| Formula | Symmetry | System | Functional | Remark | Formation energy [eV/atom] | experimental value |
|---|---|---|---|---|---|---|
| ordered Sn<sub>0.5</sub>Ge<sub>0.5</sub>O<sub>2</sub> | Cmmm | - | PBEsol | - | -1.74 | - |
| ordered Cs<sub>2</sub>Sn<sub>0.5</sub>Ge<sub>0.5</sub>I<sub>0.5</sub>Cl<sub>5.5</sub> | Cm | - | PET-OMAD-S (machine-learned potential) | - | -1.49 | - |
| SnHfS<sub>4</sub> | P-42<sub>1</sub>m | - | r²SCAN | - | -1.00 | - |
| ordered Sn<sub>0.75</sub>Ge<sub>0.25</sub> | I-42d | - | PBEsol | - | 0.03 | - |
| ordered In<sub>0.75</sub>Ga<sub>0.25</sub>Te<sub>0.5</sub>Se<sub>0.5</sub> | Cm | 2D sheet, 1-layer-thick film | PET-OMat-S+D3(BJ) (machine-learned potential) | - | -0.31 | - |
| Nb2PdS6 | - | sheet | PBE | - | -0.85 | - |
| HfWS<sub>2</sub>Se<sub>2</sub> | Pm | - | r2SCAN+rVV10 | doubtful: it includes the strain energy of another functional's geometry | -1.02 | - |
| BaGe<sub>3</sub> | R-3m | - | PBE | - | -0.30 | - |
| ordered Hf<sub>0.5</sub>Zr<sub>0.5</sub>BrCl<sub>3</sub> | P1 | - | MACE-MPA-0+D3(BJ) (machine-learned potential) | - | -1.96 | - |
| SbVC<sub>2</sub> | R3m | 2D sheet, 1-layer-thick film | PBE | doubtful: it includes the strain energy of another functional's geometry | 0.71 | - |
| In3Ga2P3As2 | R3m | - | MACE-MPA-0 (machine-learned potential) | - | -0.29 | - |
| GeSb2Te4 | R3m | - | r2SCAN+rVV10 | - | -0.10 | GeSb2Te4 (layered tetradymite-like, R-3m): formation enthalpy = -79.14 kJ/mol (298 K, silver-saturated, extrapolated from 455-505 K, EMF of galvanic cells) |